Calculations on the migration of a substitutional Nb impurity atom into a neighboring V_W in cubic tungsten (W) (space group Im-3m, No. 229) (hop length 2.74 Å, hop vector (0.5, 0.5, 0.5) in units of the lattice vectors a, b, c) with PBEsol + a wind-force scattering model (remark: the same calculation in r2SCAN missed its lab check; the calculated sign isn't robust; its sign is often wrong in transition metals) yield a K (= Z*w·ρ, j ∥ jump direction, negative along the electron flow) of 55 uOhm cm.
With PBEsol + a wind-force scattering model, we obtain for the vacancy-mediated Al self-diffusion jump in tetragonal HfAl3 (space group I4/mmm, No. 139) (diffusion step of 2.77 Å between crystallographically equivalent Al sites, Wyckoff position 4d, displacement -0.5, -0.5, 0 in lattice coordinates, Strukturbericht D0_22) (remark: the same calculation in r2SCAN missed its lab check; the scattering model may not suit this case; its sign is often wrong in transition metals) a K (= Z*w·ρ, j ∥ jump direction, negative along the electron flow) of -75 uOhm cm.
Calculations on the vacancy-mediated Si self-diffusion jump in rhombohedral calcium disilicide (CaSi2) (space group R-3m, No. 166) (2.38 Å hop between symmetry-equivalent Si sites (Wyckoff 6c, shortest bond Si–Si 2.38 Å), jump vector (-0.33, 0.33, 0.03) in fractional coordinates) with PBEsol + a wind-force scattering model (remark: the same calculation in r2SCAN missed its lab check; may be far off, as the crystal has few carriers) yield a K (= Z*w·ρ, j ∥ jump direction, negative along the electron flow) of -679 uOhm cm.
Calculations on the migration of a substitutional Rh impurity atom into a neighboring V_Au in cubic gold (Au) (space group Fm-3m, No. 225) (hop length 2.92 Å, hop vector (0, 0.5, 0.5) in units of the lattice vectors a, b, c) with PBEsol + a wind-force scattering model (remark: the same calculation in r2SCAN missed its lab check; may depend on the cell's size) yield a K (= Z*w·ρ, j ∥ jump direction, negative along the electron flow) of -251 uOhm cm.
With RPBE + a wind-force scattering model, we obtain for the jump of one host Si atom into a neighboring Si vacancy in Pd2Si (space group P-62m) (3.5 Å jump with fractional vector 0, 0, 1, from the 1b Si site to an equivalent one) (remark: the same calculation in r2SCAN missed its lab check; the crystal distorts easily, so it may depend on the cell; may depend on the cell's size; another atom leaves its site on the way; its sign is often wrong in transition metals) a K (= Z*w·ρ, j ∥ jump direction, negative along the electron flow) of 68 uOhm cm.
With PBEsol + a wind-force scattering model, we obtain for the jump of one solute W atom into a neighboring Mo vacancy in Mo (space group Im-3m) (2.73 Å jump with fractional vector 0.5, 0.5, 0.5) (remark: the same calculation in r2SCAN missed its lab check; the scattering model may not suit this case; its sign is often wrong in transition metals) a K (= Z*w·ρ, j ∥ jump direction, negative along the electron flow) of 83 uOhm cm.
With r2SCAN + a wind-force scattering model, we obtain for the jump of one solute Mg atom into a neighboring Rh vacancy in Rh (space group Fm-3m) (2.69 Å jump with fractional vector 0, 0.5, 0.5) (remark: this method missed its lab check; its sign is often wrong in transition metals) a K (= Z*w·ρ, j ∥ jump direction, negative along the electron flow) of 26 uOhm cm.
Calculations on the migration of a substitutional Rh impurity atom into a neighboring V_Nb in cubic niobium (Nb) (space group Im-3m, No. 229) (hop length 2.86 Å, hop vector (0.5, 0.5, 0.5) in units of the lattice vectors a, b, c) with RPBE + a wind-force scattering model (remark: the same calculation in r2SCAN missed its lab check; its sign is often wrong in transition metals) yield a K (= Z*w·ρ, j ∥ jump direction, negative along the electron flow) of 78 uOhm cm.
Calculations on the vacancy-mediated La self-diffusion jump in cubic LaAl2 (space group Fd-3m, No. 227) (hop length 3.52 Å, hop vector (0.25, 0.25, 0.25) in units of the lattice vectors a, b, c) with RPBE + a wind-force scattering model (remark: the same calculation in r2SCAN missed its lab check; may not be converged; its sign is often wrong in transition metals) yield a K (= Z*w·ρ, j ∥ jump direction, negative along the electron flow) of -174 uOhm cm.
With LAK + a wind-force scattering model, we obtain for the migration of a substitutional Pt impurity atom into a neighboring V_Al in cubic aluminum (Al) (space group Fm-3m, No. 225) (hop length 2.83 Å, hop vector (0, 0.5, 0.5) in units of the lattice vectors a, b, c) (remark: the same calculation in r2SCAN missed its lab check) a K (= Z*w·ρ, j ∥ jump direction, negative along the electron flow) of -375 uOhm cm.
With PBEsol + a wind-force scattering model, we obtain for the vacancy-mediated Al self-diffusion jump in tetragonal copper dialuminide (CuAl2) (space group I4/mcm, No. 140) (hop length 2.7 Å, hop vector (-0.32, -0.32, 0) in units of the lattice vectors a, b, c) (remark: the same calculation in r2SCAN missed its lab check) a K (= Z*w·ρ, j ∥ jump direction, negative along the electron flow) of -57 uOhm cm.
Calculations on the vacancy-mediated Zr self-diffusion jump in orthorhombic AlZr (space group Cmcm, No. 63) (hop length 3.37 Å, hop vector (1, 0, 0) in units of the lattice vectors a, b, c) with r2SCAN + a wind-force scattering model (remark: this method missed its lab check; the calculated sign isn't robust; its sign is often wrong in transition metals) yield a K (= Z*w·ρ, j ∥ jump direction, negative along the electron flow) of 2 uOhm cm.
With PBEsol + a wind-force scattering model, we obtain for the vacancy-mediated Al self-diffusion jump in cubic nickel monoaluminide (NiAl) (space group Pm-3m, No. 221) (hop length 2.86 Å, hop vector (1, 0, 0) in units of the lattice vectors a, b, c) (remark: the same calculation in r2SCAN missed its lab check; the calculated sign isn't robust; its sign is often wrong in transition metals) a K (= Z*w·ρ, j ∥ jump direction, negative along the electron flow) of 22 uOhm cm.
With LAK + a wind-force scattering model, we obtain for the migration of a substitutional Si impurity atom into a neighboring V_Ru in hexagonal ruthenium (Ru) (space group P63/mmc, No. 194) (hop length 2.64 Å, hop vector (0.33, 0.67, 0.5) in units of the lattice vectors a, b, c) (remark: the same calculation in r2SCAN missed its lab check; its sign is often wrong in transition metals) a K (= Z*w·ρ, j ∥ jump direction, negative along the electron flow) of 93 uOhm cm.
Calculations on the vacancy-mediated Zr self-diffusion jump in tetragonal dizirconium silicide (Zr2Si) (space group I4/mcm, No. 140) (hop length 3.17 Å, hop vector (0.18, 0.18, -0.5) in units of the lattice vectors a, b, c) with RPBE + a wind-force scattering model (remark: the same calculation in r2SCAN missed its lab check; not relaxed in its magnetic state; its sign is often wrong in transition metals) yield a K (= Z*w·ρ, j ∥ jump direction, negative along the electron flow) of 482 uOhm cm.
Calculations on the jump of one host Si atom into a neighboring Si vacancy in PdSi (space group Pnma) (3.45 Å jump with fractional vector 0, -1, 0) with LAK + a wind-force scattering model (remark: the same calculation in r2SCAN missed its lab check; its sign is often wrong in transition metals; the jump passes through an intermediate minimum) yield a K (= Z*w·ρ, j ∥ jump direction, negative along the electron flow) of -187 uOhm cm.
Calculations on the jump of one host La atom into a neighboring La vacancy in LaSi2 (space group I41/amd) (4.07 Å jump with fractional vector 0, -0.5, 0.25) with r2SCAN + a wind-force scattering model (remark: this method missed its lab check; its sign is often wrong in transition metals) yield a K (= Z*w·ρ, j ∥ jump direction, negative along the electron flow) of -122 uOhm cm, an electromigration wind coefficient K, ρ × Z*_wind, with j ∥ c (negative = force in the direction of electron flow) of -71 uOhm cm and an electromigration wind-force coefficient K, Z*_wind·ρ, current ⊥ c (negative when the force is along the electron flow) of -250 uOhm cm.
With LAK + a wind-force scattering model, we obtain for the vacancy-mediated Ni self-diffusion jump in orthorhombic dinickel silicide (Ni2Si) (space group Pnma, No. 62) (diffusion step of 2.54 Å between crystallographically equivalent Ni sites on 4c, each with Si as closest atom at 2.32 Å, displacement -0.5, 0, -0.09 in lattice coordinates) (remark: the same calculation in r2SCAN missed its lab check; its sign is often wrong in transition metals) a K (= Z*w·ρ, j ∥ jump direction, negative along the electron flow) of -163 uOhm cm.
With PBEsol + a wind-force scattering model, we obtain for the migration of a substitutional Re impurity atom into a neighboring V_Ta in cubic tantalum (Ta) (space group Im-3m, No. 229) (hop length 2.86 Å, hop vector (0.5, 0.5, 0.5) in units of the lattice vectors a, b, c) (remark: the same calculation in r2SCAN missed its lab check; its sign is often wrong in transition metals) a K (= Z*w·ρ, j ∥ jump direction, negative along the electron flow) of 104 uOhm cm.
Calculations on the jump of one host Nb atom into a neighboring Nb vacancy in NbSi2 (space group P6222) (3.25 Å jump with fractional vector 0.5, 0, -0.33) with PBEsol + a wind-force scattering model (remark: the same calculation in r2SCAN missed its lab check; its sign is often wrong in transition metals) yield a K (= Z*w·ρ, j ∥ jump direction, negative along the electron flow) of -343 uOhm cm.
Calculations on the vacancy-mediated Li self-diffusion jump in cubic LiAl3 (space group Pm-3m, No. 221) (hop length 4 Å, hop vector (1, 0, 0) in units of the lattice vectors a, b, c) with PBEsol + a wind-force scattering model (remark: the same calculation in r2SCAN missed its lab check; the calculated sign isn't robust) yield a K (= Z*w·ρ, j ∥ jump direction, negative along the electron flow) of -18 uOhm cm.
Calculations on the vacancy-mediated Al self-diffusion jump in hexagonal Al3Zr4 (space group P6/mmm, No. 191) (hop length 2.72 Å, hop vector (0.5, 0.5, 0) in units of the lattice vectors a, b, c) with r2SCAN + a wind-force scattering model (remark: this method missed its lab check; its sign is often wrong in transition metals) yield a K (= Z*w·ρ, j ∥ jump direction, negative along the electron flow) of 29 uOhm cm.
With LAK + a wind-force scattering model, we obtain for the vacancy-mediated Cu self-diffusion jump in orthorhombic AlCu3 (space group Pmmn, No. 59) (2.57 Å hop from Cu 2b to Cu 4e, jump vector (0, -0.25, 0.5) in fractional coordinates, a < b) (remark: the same calculation in r2SCAN missed its lab check) a K (= Z*w·ρ, j ∥ jump direction, negative along the electron flow) of -124 uOhm cm.
Calculations on the jump of one host Hf atom into a neighboring Hf vacancy in Hf2Si (space group I4/mcm) (3.11 Å jump with fractional vector 0.19, -0.19, -0.5) with PBEsol + a wind-force scattering model (remark: the same calculation in r2SCAN missed its lab check; its sign is often wrong in transition metals) yield a K (= Z*w·ρ, j ∥ jump direction, negative along the electron flow) of 470 uOhm cm.
With PBEsol + a wind-force scattering model, we obtain for the vacancy-mediated Si self-diffusion jump in cubic cobalt monosilicide (CoSi) (space group P213, No. 198) (hop length 2.71 Å, hop vector (-0.19, 0.31, 0.5) in units of the lattice vectors a, b, c) (remark: the same calculation in r2SCAN missed its lab check; the scattering model may not suit this case; may be far off, as the crystal has few carriers; not relaxed in its magnetic state; its sign is often wrong in transition metals) a K (= Z*w·ρ, j ∥ jump direction, negative along the electron flow) of 54 uOhm cm.
Calculations on the vacancy-mediated Al self-diffusion jump in orthorhombic NiAl3 (space group Pnma, No. 62) (2.72 Å hop between symmetry-equivalent 8d Al sites, vector (-0.34, 0.11, 0.27) in fractional coordinates) with PBEsol + a wind-force scattering model (remark: the same calculation in r2SCAN missed its lab check; its sign is often wrong in transition metals) yield a K (= Z*w·ρ, j ∥ jump direction, negative along the electron flow) of -109 uOhm cm.
With LAK + a wind-force scattering model, we obtain for the vacancy-mediated Si self-diffusion jump in orthorhombic calcium monosilicide (CaSi) (space group Cmcm, No. 63) (hop length 2.44 Å, hop vector (0, -0.14, -0.5) in units of the lattice vectors a, b, c) (remark: the same calculation in r2SCAN missed its lab check) a K (= Z*w·ρ, j ∥ jump direction, negative along the electron flow) of -471 uOhm cm.
With LAK + a wind-force scattering model, we obtain for the jump of one host Al atom into a neighboring Al vacancy in Ni5Al3 (space group Cmmm) (2.78 Å jump with fractional vector 0, -0.28, 0.5, from the 2b Al site to the 4j Al site, with the a axis shorter than b) (remark: the same calculation in r2SCAN missed its lab check; the calculated sign isn't robust; its sign is often wrong in transition metals) a K (= Z*w·ρ, j ∥ jump direction, negative along the electron flow) of 16 uOhm cm.
With PBEsol + a wind-force scattering model, we obtain for the jump of one solute Fe atom into a neighboring Cu vacancy in Cu (space group Fm-3m) (2.53 Å jump with fractional vector 0, 0.5, 0.5) (remark: the same calculation in r2SCAN missed its lab check; the functionals differ widely) a K (= Z*w·ρ, j ∥ jump direction, negative along the electron flow) of -332 uOhm cm.
Calculations on the jump of one host Al atom into a neighboring Al vacancy in Al2Sc (space group Fd-3m) (2.67 Å jump with fractional vector 0, 0.25, 0.25) with PBEsol + a wind-force scattering model (remark: the same calculation in r2SCAN missed its lab check; its sign is often wrong in transition metals) yield a K (= Z*w·ρ, j ∥ jump direction, negative along the electron flow) of -177 uOhm cm.
With r2SCAN + a wind-force scattering model, we obtain for the migration of a substitutional Zr impurity atom into a neighboring V_Ag in cubic silver (Ag) (space group Fm-3m, No. 225) (hop length 2.9 Å, hop vector (0, 0.5, 0.5) in units of the lattice vectors a, b, c) (remark: this method missed its lab check; may depend on the cell's size) a K (= Z*w·ρ, j ∥ jump direction, negative along the electron flow) of -617 uOhm cm.
With r2SCAN + a wind-force scattering model, we obtain for the vacancy-mediated Al self-diffusion jump in trigonal Al3Ni2 (space group P-3m1, No. 164) (Al(1a) → Al(2d) jump, d = 2.88 Å, fractional displacement (0.33, 0.67, -0.35)) (remark: this method missed its lab check; its sign is often wrong in transition metals) a K (= Z*w·ρ, j ∥ jump direction, negative along the electron flow) of -92 uOhm cm, an electromigration wind coefficient K, ρ × Z*_wind, with j ∥ c (negative = force in the direction of electron flow) of -72 uOhm cm and an electromigration wind-force coefficient K, Z*_wind·ρ, current ⊥ c (negative when the force is along the electron flow) of -102 uOhm cm.